Calculated properties

At the r²SCAN level, Zn8Ta15MoN32 in P1 shows a density of 9.40 g/cm³, an energy above competing phases of 40 meV/atom and a cohesive energy of 6.13 eV/atom. At the r2SCANh level, Pb16Ti7SnO32 in Cm shows a calculated band gap with spin-orbit coupling of 3.20 eV, a density of 7.09 g/cm³ and an energy above competing phases of 124 meV/atom. According to r2SCAN+rVV10, HgZn3Se4 in P-43m has a magnetic moment of 0.00 μB/atom. At the r2SCAN+rVV10 level, Na3AsS3 in P2_13 shows a shear modulus of 15 GPa and a Young's modulus of 39 GPa.